Simulation summary

ScAgTe2 [P-3m1], (11-20) surface, 10.4 Å film; PBEsol; calculated band gap: 0.65 eV
Mg2 Sc2 Zr1, (001)-oriented slab, ~11 Å thick, indexed on the ordered crystal's axes, outermost Mg replaced by Ag; PBEsol; calculated band gap: 0.00 eV
As1 Bi1 Sr3 [Pmmn, No. 59]; r2SCAN-L; calculated band gap: 0.97 eV
Ag1 Au1 Ta4 [P1, No. 1]; r²SCAN; calculated band gap: 0.00 eV
Ga5 Pt1 Rh4(101) surface [P4/mmm, No. 123], slab thickness = 8.6 Å; r2SCAN+SOC; calculated band gap: 0.00 eV
Pd6Ga6Al2Cd [R-3]; PBEsol; calculated band gap: 0.00 eV
F1 Lu1 O3 Se1(010) surface [P21/m, No. 11], slab thickness = 13.8 Å; PBEsol (remark: doubtful: the cells may differ in a second way, such as a distortion that only some of them made, so their differences needn't come from the stated change); calculated band gap: 3.74 eV
Ag1 In1 Ti1, (11-20)-oriented slab, ca. 9 Å thick, outermost silver exchanged for magnesium; HSE12s; calculated band gap: 0.00 eV